Computed values

Compound & Symmetry & Method & Remark & Highest optical phonon frequency at Γ [cm^-1] \\
\hline
zirconium trifluoride & P4/n, no. 85 & r²SCAN & without LO-TO splitting & 594 \\
thorium(IV) nitride & R-3m, no. 166 & r2SCAN+rVV10 & without LO-TO splitting & 545 \\
LiSr$_{3}$TaO$_{6}$ & R-3c, no. 167 & HSE06 & without LO-TO splitting & 761 \\
K2PtAs2 & Cmcm & r²SCAN & without LO-TO splitting & 290 \\